Calculated properties

formula & symmetry & system & method & calculated band gap E$_{g}$ [eV] \\
\hline
Cu4Al & P21/m & (001) surface, 12.7 Å film & HSE06 & 0.00 \\
Hf$_{4}$MoGe$_{3}$(101) surface & I4/mcm & 11.7 Å slab & r²SCAN & 0.00 \\
KCa$_{2}$BiO$_{5}$ & Immm & - & evGW@r2SCAN & 4.04 \\
Ni$_{2}$CuS$_{6}$ & C2/m & - & HISS+SOC & 0.00 \\
Li2BeSi & Imm2 & - & optB88-vdW & 0.46 \\
CsZnInP$_{2}$(010) surface & C2/m & 8.3 Å slab & HISS & 1.52 \\
RaPtBr$_{2}$Cl$_{4}$ & C2 & - & mBEEF & 1.87 \\
CaPtGe(001) surface & P2$_{1}$/c & 13.9 Å slab & HSE06 & 0.00 \\
KBr$_{2}$ & C2/m & - & DD-r2SCANH & 4.98 \\
NbTe3 & P21/m & - & HSE06+D3(BJ) & 0.00 \\
Au$_{4}$Cu$_{4}$Ge(001) surface & I4/mmm & 7.5 Å slab & HISS & 0.00 \\
MgCu$_{5}$ & - & (110) surface slab, t$_{film}$ ≈ 10 Å, surface ∥ parent {311}_cubic, outermost Cu → Ag & HSE06 & 0.00 \\
MgTiTa(110) surface & P4/nmm & 4.6 Å slab & HSEsol & 0.00 \\
CaMg$_{2}$Cu$_{4}$(100) surface & I4/mcm & 7.7 Å slab & EV93 & 0.00 \\
LaVN$_{2}$ & P3$_{1}$21 & - & PBEsol & 0.00 \\
Ni$_{6}$In$_{2}$C & Fm$\bar{3}$m & - & r2SCAN+rVV10 & 0.00 \\
Ga$_{2}$AlP$_{2}$Sb & Fmmm & - & HSE06 & 0.00 \\
AuIn$_{6}$Bi$_{2}$(100) surface & P2/m & 13.4 Å slab & PBEsol & 0.00 \\
YLu$_{2}$AlN & P4/mmm & - & TPSS & 0.00 \\
Mg$_{3}$Y$_{2}$ & P4/mmm & - & HSE06 & 0.00 \\
KH2N & P21212 & - & HSE12s & 3.98 \\
BaMgAuGa2 & Imm2 & (100) surface, 4.5 Å film & HSE06 & 0.00 \\
Cu$_{2}$InAlS$_{2}$Se$_{2}$(100) surface & C2 & 13.8 Å slab & HSE06 & 1.97 \\
Y$_{8}$FeSb$_{3}$Te$_{4}$ & R$\bar{3}$m & - & r²SCAN & 0.00 \\